N diffusion along the Σ19 (116)[1-10] symmetric tilt grain boundary in bcc Mo; r2SCAN meta-GGA (remark: this method missed its lab check); N interstitial migration barrier along [1-10]: 0.79 eV; N interstitial migration barrier along [33-1]: 2.50 eV
nitrogen diffusion along the Σ=5 (001) twist boundary of face-centred cubic Ir; RPBE (remark: the same calculation in r2SCAN missed its lab check); N interstitial migration barrier along [310]: 1.58 eV; N interstitial migration barrier along [-130]: 1.58 eV
N diffusion along the Σ13 (31-40)[0001] symmetric tilt grain boundary in hcp Ru; DFT (PBEsol) (remark: the same calculation in r2SCAN missed its lab check); N interstitial migration barrier along [0001]: 0.58 eV; N interstitial migration barrier along [5-720]: 1.91 eV
N diffusion along the fcc Cu Σ3[1-10](112) STGB; DFT (PBEsol) (remark: the same calculation in r2SCAN missed its lab check); N interstitial migration barrier along [1-10]: 0.33 eV